HfZrO4 (Pc), vacancy of O next to a vacancy of O, on the O site with 2 Hf + 1 Zr neighbours at a mean 2.11 Å and the O site with 2 Hf + 2 Zr neighbours at a mean 2.19 Å, net spin 0 μB at charge +2 and 1 μB at charge +1 | HSE06 | offset ΔQ of the potential energy curve minima for charge states +2 and +1: 3.73 amu^½ Å | maximum atomic displacement between charge states +2 and +1: 0.35 angstrom